First-principles data

According to r2SCAN meta-GGA, Ca4Mn5CuNi2As8 [Fmm2] has a magnetic moment per atom of 1.00 μB/atom.
At the HSEsol level, GdCd3 [P63/mmc] shows a magnetic moment per atom of 1.85 μB/atom.
According to vdW-DF-C09, the perovskite CaCrO3 (001) surface (5.2 Å thick film) (remark: not the ground state) has a magnetic moment per atom of 0.40 μB/atom.
According to r2SCAN meta-GGA, Co2NiAl3 [Cmmm] has a magnetic moment per atom of 0.22 μB/atom.
At the DFT (PBEsol) level, the (101) surface of Ti4NbGa3 [I4/mcm] (9.0 Å film) shows a magnetic moment per atom of 0.13 μB/atom.
According to r2SCAN meta-GGA, the TiMnPtAl (110) surface [F-43m] (6.3 Å thick film) (remark: doubtful) has a magnetic moment per atom of 0.67 μB/atom.
According to r2SCAN meta-GGA, KTbS2 [R-3m] has a magnetic moment per atom of 1.50 μB/atom.
At the r2SCAN meta-GGA level, the NiBi2O6 (001) surface [P42/mnm] (19.5 Å thick film) shows a magnetic moment per atom of 0.12 μB/atom.